DFT results

1. Ca + Ba system (two neutral atoms in free space), lowest-energy electronic solution found, classical scattering integral over the repulsive part of the pair potential, energy as E_CM: scalar-relativistic LDA (remark: not checked against measurements) momentum-transport cross section for collisions at 100 eV 5.01 Å², momentum-transport cross section for collisions at 300 eV 2.95 Å²
2. amorphous Ga-Zn oxide (Ga:Zn = 1:5): r2SCAN (remark: a learned potential made the glass; sensitive to soft modes) ionic part of the static dielectric constant 7.6
3. the reaction AlH2(N(CH3)3)* → AlH(N(CH3)3)* + H* on Al/Ir-terminated IrAl(110): RPBE//rev-vdW-DF2 (remark: a bond is so stretched that an adsorbate may be little more than its pieces) E_TS − E_IS, with the adsorbed reactant as initial state 0.20 eV
4. β-Ga2O3 (C2/m), vacancy of Ga, charge -2, spin 1/2, on the Ga site with 4 O at a mean 1.84 Å, about Cs symmetry, nucleus: Ga with 4 O at 1.82 to 1.87 Å, 3.26 Å from the atom with the most spin, mean of 2 alike: PBEsol on HSE06 geometries (remark: the state is in doubt; the isotropic part lacks core polarization) Fermi contact term for ⁶⁹Ga -4.96 MHz, ⁶⁹Ga anisotropic hyperfine parameter b (A∥ = a + 2b) 0.39 MHz
5. SiCl3* → SiCl2* + Cl* on the Si-terminated (10-11) surface of hexagonal MoSi2: r²SCAN+rVV10//rev-vdW-DF2 (remark: not checked against measurements) surface reaction energy ΔE, each adsorbate in its own cell -0.97 eV
6. c-BAs, substitutional Sn on the As site (Sn_As), charge state -1: r²SCAN + T-matrix (remark: not checked against measurements) phonon-scattering resonance frequency f_res 4.0 THz
7. an SnS-type monolayer of SnS, at -2% strain along the zigzag axis with the other axis held, in a form with the polar displacement turned along the zigzag axis, on the polar form's lattice: r²SCAN+rVV10 (remark: not checked against measurements) E − E_polar 119.84 meV per 4-atom cell
8. a-In–Ga–Zn–O with cation ratio In:Ga:Zn = 1:3:2, O atom (neighbours Ga at 1.90 Å (which has 3 O), Ga at 2.14 Å (5 O), In at 2.20 Å (5 O), In at 2.21 Å (5 O); 2.29 Å from the defect) at an O vacancy (charge +1; the missing O was bonded to 1 In, 1 Ga and 2 Zn; nearest metals Ga at 1.6 Å, Zn at 1.9 Å, Zn at 2.3 Å, In at 2.7 Å and Ga at 3.5 Å): LAK on r²SCAN geometries (remark: not checked against measurements; a learned potential made the glass; this form is never the stable one in HSE06) A_iso(¹⁷O) -48.7 MHz, ¹⁷O hyperfine principal value (smallest in magnitude) -38.7 MHz, ¹⁷O hyperfine tensor eigenvalue of second-largest magnitude -38.9 MHz, ¹⁷O hyperfine coupling A_zz (largest-magnitude principal value) -68.4 MHz
9. free-standing (001) slab of polar orthorhombic (Pca21) Hf0.5Zr0.5O2 with 6 cation layers, bulk P ∥ c, alternating Hf/Zr planes, unpassivated, faces labeled by P as cut: r²SCAN+rVV10 (remark: this method missed its lab check; the film left that phase as it relaxed, and what it became depends on the search) percent change in the distance between cation planes 1 and 2 with respect to the bulk (counting from the positively polarized surface) 7.5 %, percent change in the distance between cation planes 2 and 3 with respect to the bulk (counting from the positively polarized surface) 4.1 %, percent change in the distance between cation planes 3 and 4 with respect to the bulk (counting from the positively polarized surface) 4.7 %, percent change in the distance between cation planes 4 and 5 with respect to the bulk (counting from the positively polarized surface) 4.8 %, percent change in the distance between cation planes 5 and 6 with respect to the bulk (counting from the positively polarized surface) 5.1 %
10. tetragonal GeO2, substitutional C on the Ge site (C_Ge), under the most favourable growth conditions for the dopant, Δμ_C = -1.89 eV and Δμ_Ge = -3.25 eV relative to the elemental phases: r²SCAN with HSE06 band edges + a polaron self-interaction correction (remark: not checked against measurements) ΔE_f(q = +1) with the Fermi energy at the VBM 3.01 eV
11. nitrogen-on-oxygen substitutional defect in amorphous indium-gallium-zinc oxide (In:Ga:Zn molar ratio of 1:2:1), E_F = E_CBM, μ referenced to ½N2 and ½O2: HISS (remark: a learned potential made the glass; not checked against measurements, and a related check on crystals missed) formation energy spread (1σ) over sites at charge +1 0.63 eV, formation energy spread (1σ) over sites at charge -1 0.35 eV
12. bixbyite In2O3 (Ia-3), F on O's site next to a vacancy of In, charge -1, spin 1/2, on the In site with 6 O at a mean 2.19 Å, about C1 symmetry, nucleus: F with 3 In at 2.21 to 2.31 Å, part of the defect, 4.61 Å from the atom with the most spin: HSE06 (remark: this charge is never the stable one) atomic spin population (Voronoi partitioning) 0.000 electrons
13. zinc-blende Si0.5Ge0.5 (#216), Ge self-interstitial (Ge_i), ordered alloy, lowest-energy configuration for each charge state: DD-r²SCAN (remark: not checked against measurements) principal value of the isotropic elastic dipole tensor, P, for q = +2 and E_F = E_VBM (positive = expansive) 10.7 eV
14. gaseous Al(MeCp), name: (methylcyclopentadienyl)aluminium: ωB97M-V//ωB97X-D3(BJ) Al 3s character of the orbital vacated on vertical ionization 74 %, Al 3p character of the orbital vacated on vertical ionization 16 %, C 2p character of the orbital vacated on vertical ionization 8 %, root-mean-square radius of the orbital emptied on vertical ionisation 1.8 angstrom
15. vacancy-compensated Y-doped Pca2₁ Hf0.5Zr0.5O2, Y on 6.25% of cation sites and vacancies on 1.56% of O sites, all stresses relaxed to zero, one SQS model Hf15Zr15Y2O63, homogeneous (not domain-wall) switching with polar and spacer layers swapped: HSE06 on r²SCAN+rVV10 geometries (remark: not checked against measurements) ferroelectric switching energy barrier 46.0 meV per formula unit
16. Rh (#225), self-supporting film (orientation (111), thickness 1.76 nm), slab of 8 atomic layers, ordered H adlayer (8 atoms/nm²) on the top surface: RPBE on rescaled r²SCAN geometries (remark: functionals differ widely on its moments) DOS at E_F per conductor atom 1.56 states/(eV atom)